According to DFT-PBEsol, a cubic LuB12(001) slab in Fm-3m (thickness t = 11.1 Å) has a density of states within about 0.2 eV of the Fermi level of 0.169 states/eV per atom.

According to DFT (LDA), an orthorhombic Cu3NiPt(110) slab in Imm2 (thickness t = 8.4 Å) has a density of states within about 0.2 eV of the Fermi level of 0.775 states/eV per atom.

According to DFT-PBEsol, a (001) surface slab of Nb (≈14 Å thick, Nb → Mo substitution at the outermost Nb sites) has a density of states within about 0.2 eV of the Fermi level of 0.807 states/eV per atom.

According to DFT (r2SCAN), a (001) surface slab of AuY5Te4 (film thickness ~9 Å, plane indexed on the ordered lattice, Sc replacing the outermost Y atoms) has a density of states within about 0.2 eV of the Fermi level of 0.743 states/eV per atom.

At the DFT-PBEsol level, a (0001) surface slab of FeMn3 (~12 Å slab cut parallel to the {0001} planes of the hexagonal parent structure) shows a density of states within about 0.2 eV of the Fermi level of 1.098 states/eV per atom.

According to HSE03, an orthorhombic InMg5(100) slab in Amm2 (thickness t = 8.1 Å) (remark: doubtful) has a density of states within about 0.2 eV of the Fermi level of 0.321 states/eV per atom.

At the hybrid DFT (HSE06) level, tetragonal CoSc2Mg2 in I4/mmm shows a density of states within about 0.2 eV of the Fermi level of 0.265 states/eV per atom, a spin polarisation near the Fermi level of 47.37 % and a largest spin moment on one atom of 1.719 μB.

According to DFT (r2SCAN), a tetragonal Sn2Rh2Sr(100) slab in P4/nmm (thickness t = 6.8 Å) has a density of states within about 0.2 eV of the Fermi level of 0.594 states/eV per atom.

According to HISS, a monoclinic AgPdS4(010) slab in P2/c (thickness t = 11.6 Å) has a density of states within about 0.2 eV of the Fermi level of 0.481 states/eV per atom.

At the hybrid DFT (HSE06) level, a monoclinic Cu4Ag(001) slab in C2/m (thickness t = 12.4 Å) (remark: doubtful) shows a density of states within about 0.2 eV of the Fermi level of 0.271 states/eV per atom.

According to DFT (r2SCAN), an orthorhombic Zn5Ti2Si(100) slab in Pbam (thickness t = 10.9 Å) has a density of states within about 0.2 eV of the Fermi level of 0.549 states/eV per atom.

At the optB88-vdW level, the (110) surface of Ti2TaMn in P4/mmm (8.4 Å film) shows a density of states within about 0.2 eV of the Fermi level of 0.997 states/eV per atom.